First-principles data

FeNb3Zr2 (R-3m, rhombohedral) was studied in TPSS, where its N(E) within ~0.4 eV of EF equals 0.935 states/eV per atom. Si substituting for Al in YGaAl2 (P4/mmm) (1 in 16) was studied in LDA, where its N(E) within ~0.4 eV of EF equals 0.356 states/eV per atom. Within r2SCAN-L, a Sb atom occupying a Ge lattice site (Sb_Ge) (next to 1 Ge, 4 Hf and 4 Ta) in Ge4Hf2Ta3 (P21/c, monoclinic) (1 out of 16) is found to have a N(E) within ~0.4 eV of EF of 0.397 states/eV per atom. Within LDA, Cu2RuSc8 (P-1, triclinic) is found to have a N(E) within ~0.4 eV of EF of 0.888 states/eV per atom. Ta4VSi (Amm2) was studied in GGA-PBEsol, where its N(E) within ~0.4 eV of EF equals 0.919 states/eV per atom and its ΔE_mix vs. Cmmm V5Si and Cmmm Ta5Si equals 23.6 meV/atom. Ba2Bi5Ge (I4mm, tetragonal) was studied in HSE, where its N(E) within ~0.4 eV of EF equals 0.428 states/eV per atom. Within r2SCAN+SOC, Re substituting for Mo (site 3 of 4) in Nb3Mo13 (Pm-3m) (1 in 26) is found to have a N(E) within ~0.4 eV of EF of 0.470 states/eV per atom. Sc substituting for Nb in NbMo7 (R-3m) (1 in 4) was studied in GGA-PBEsol, where its N(E) within ~0.4 eV of EF equals 0.536 states/eV per atom. Within GGA-PBEsol, LaYPd2 (P4/mmm) is found to have a N(E) within ~0.4 eV of EF of 0.799 states/eV per atom. Within r²SCAN, AuNi2Sn4 (R-3m, rhombohedral) is found to have a N(E) within ~0.4 eV of EF of 0.356 states/eV per atom. A neutral Mo monovacancy (V_Mo) in MoSeTe3Zr (P3m1, trigonal) (supercell of 24 atoms) was studied in r2SCAN+rVV10, where its N(E) within ~0.4 eV of EF equals 0.565 states/eV per atom. Within r²SCAN, a Sb atom occupying a Sn lattice site (Sb_Sn) in fluorite-type PtSn2 (1 out of 16) is found to have a N(E) within ~0.4 eV of EF of 0.355 states/eV per atom.